DFT results

[HSE06 + Boltzmann transport with a constant mean free path] Pb3NiLu5 (P63/mcm), r2SCAN-optimized geometry (remark: not checked against measurements): transverse orbital magnetoresistance Δρ/ρ (averaged over three axes, with field times mean free path at 100 T nm) = 5.8 %, transverse orbital magnetoresistance Δρ/ρ (averaged over three axes, with field times mean free path at 1000 T nm) = 120 %, longitudinal orbital magnetoresistance Δρ/ρ (averaged over three axes, with field times mean free path at 100 T nm) = 3.3 %, longitudinal orbital magnetoresistance Δρ/ρ (averaged over three axes, with field times mean free path at 1000 T nm) = 46 %